{"compound": "As2 O5 Si1", "space_group": "P-421m", "method": "r²SCAN+rVV10", "magnetic moment per atom [μB per atom]": 0.00}
{"compound": "H1 La1 Se1", "space_group": "P-6m2", "method": "r2SCAN", "magnetic moment per atom [μB per atom]": 0.00}
{"compound": "Cs1 Rb1 Se1", "space_group": "P4/nmm", "method": "PBEsol", "magnetic moment per atom [μB per atom]": 0.00}
{"compound": "H6 La1 Ni2", "space_group": "P6/mmm", "method": "r2SCAN", "magnetic moment per atom [μB per atom]": 0.00}
{"compound": "Cu1 Li1 Na2 S2", "space_group": "P4/nmm", "method": "r2SCAN", "magnetic moment per atom [μB per atom]": 0.00}
{"compound": "Cl6 Mo1 V2", "space_group": "C2/c", "method": "r²SCAN+U+rVV10", "magnetic moment per atom [μB per atom]": 0.00}
{"compound": "Lu5 Se8 Tl1", "space_group": "C2/m", "method": "r²SCAN+rVV10", "magnetic moment per atom [μB per atom]": 0.00}
{"compound": "AuBrF", "space_group": "C2/m", "method": "rev-vdW-DF2", "magnetic moment per atom [μB per atom]": 0.00}
{"compound": "As1 I1 Sr2", "space_group": "R-3m", "method": "r2SCAN", "magnetic moment per atom [μB per atom]": 0.00}
{"compound": "clinopyroxene NaScGe2O6", "method": "PBE", "magnetic moment per atom [μB per atom]": 0.00}
{"compound": "ordered Ti2Cd0.5Zn0.5", "space_group": "P4/mmm", "method": "PBE", "magnetic moment per atom [μB per atom]": 0.00}
{"compound": "Co2 La3 N4", "space_group": "I4/mmm", "method": "r2SCAN", "magnetic moment per atom [μB per atom]": 0.00}
{"compound": "Ba10 Li6 O28 W5", "space_group": "I-4", "method": "HSE06", "magnetic moment per atom [μB per atom]": 0.00}
{"compound": "Co4 Fe1 Mn1 Ti2", "space_group": "P4mm", "method": "r2SCAN", "magnetic moment per atom [μB per atom]": 1.36}
{"compound": "Br1 F5 Rb2 Si1", "space_group": "Pnma", "method": "r²SCAN+rVV10", "magnetic moment per atom [μB per atom]": 0.00}
{"compound": "Ge3 Mn2 O8", "space_group": "P4332", "method": "r²SCAN+U+rVV10", "magnetic moment per atom [μB per atom]": 0.00}
{"compound": "Fe1 K1 O6 Te1", "space_group": "Imma", "method": "r²SCAN+rVV10", "magnetic moment per atom [μB per atom]": 0.00}
{"compound": "OsAl2", "space_group": "I4/mmm", "method": "r²SCAN+rVV10", "magnetic moment per atom [μB per atom]": 0.00}
{"compound": "Co3 Ge1 Mn2", "space_group": "P-3m1", "method": "r2SCAN", "magnetic moment per atom [μB per atom]": 1.50}
{"compound": "Cl2 Fe1 Gd4 Mn1", "space_group": "P3m1", "method": "PBE", "magnetic moment per atom [μB per atom]": 0.19}
{"compound": "Li3 O4 V1", "space_group": "P-43m", "method": "r²SCAN+U", "magnetic moment per atom [μB per atom]": 0.00}
{"compound": "RbScCl3", "space_group": "P63/mmc", "method": "r²SCAN+D3", "magnetic moment per atom [μB per atom]": 0.04}
{"compound": "Ga2 H1 La1", "space_group": "P3m1", "method": "PBE", "magnetic moment per atom [μB per atom]": 0.00}
{"compound": "As1 Gd1 Se1", "space_group": "P4/nmm", "method": "r2SCAN", "magnetic moment per atom [μB per atom]": 0.00}